Q: What does r2SCAN+rVV10 give for tetragonal Si3Ge(112) [diamond structure (110)] deposited on cubic GaP(110)?
A: The work of separation (WoS) is 2.70 J/m², the shortest cross-interface distance d_min is 2.28 Å and the interface dipole is 0.16 eV.

Q: What does r2SCAN+rVV10 give for Pnnm FeP2(101) on R-3m LaCuO2(01-12)?
A: The work of interfacial separation is 1.23 J/m², the shortest film–substrate distance is 1.63 Å and the interface dipole is 0.81 eV.

Q: What does r2SCAN+rVV10 give for Cr(110) on Pd2Si(0001) (Fe2P structure)?
A: The work of separation (WoS) is 3.35 J/m², the work of adhesion (limited to the metal's work of cohesion) is 3.35 J/m², the contact angle is 86 deg and the separation between the metal and substrate slabs is 1.94 Å.

Task: estimate the r2SCAN+rVV10 result for λ-LaBO3(011) deposited on orthorhombic SiS2(100).
Answer: work of interfacial separation 0.20 J/m², shortest film–substrate distance 3.11 Å and interface dipole -0.13 eV

Q: What does r2SCAN+rVV10 give for face-centered cubic Pt(100) deposited on cubic LuMg(100)?
A: The work of interfacial separation is 5.51 J/m², the shortest film–substrate distance is 2.49 Å and the ΔΦ (film relative to the substrate) is 2.60 eV.

Task: estimate the r2SCAN+rVV10 result for Ta(110)/Zr-terminated orthorhombic perovskite-type CaZrO3(010) (remark: this method failed a lab check: a work of adhesion's change between two substrates).
Answer: work of separation (WoS) 2.21 J/m², work of adhesion (limited to the metal's work of cohesion) 2.21 J/m² and contact angle 103 deg

Q: What does r2SCAN+rVV10 give for Pt(001)/C(001) (diamond type) (remark: this method failed its lab check)?
A: The work of separation (WoS) is 3.83 J/m², the work of adhesion (limited to the metal's work of cohesion) is 3.83 J/m² and the contact angle is 58 deg.
In experiments on Pt on C (graphite), the work of adhesion is 2.19 J/m² (2073 K, liquid metal, carbon-free melt, non-equilibrium contact).

Task: estimate the r2SCAN+rVV10 result for I4/mmm Pt2Si(101) on I4/mmm Sr4P2O(001) (remark: this method failed a lab check: work of separation).
Answer: work of interfacial separation 1.57 J/m²

Task: estimate the r2SCAN+rVV10 result for A15 W(111) deposited on cubic ZrO2(111) (remark: this method failed a lab check: work of separation).
Answer: work of interfacial separation 2.79 J/m²

Q: What does r2SCAN+rVV10 give for Fm-3m ThN(111) on P42/mnm TaO2(100)?
A: The work of interfacial separation is 2.56 J/m², the shortest film–substrate distance is 2.20 Å and the ΔΦ (film relative to the substrate) is -0.85 eV.

Task: estimate the r2SCAN+rVV10 result for cubic ZnS(100) deposited on tetragonal In2S3(001).
Answer: work of interfacial separation 0.79 J/m², shortest film–substrate distance 2.42 Å and interface dipole -0.05 eV

Task: estimate the r2SCAN+rVV10 result for Na(110)/TiSi2(111) (C49 type).
Answer: work of separation (WoS) 1.20 J/m², work of adhesion (limited to the metal's work of cohesion) 0.53 J/m², contact angle 0 deg and separation between the metal and substrate slabs 1.97 Å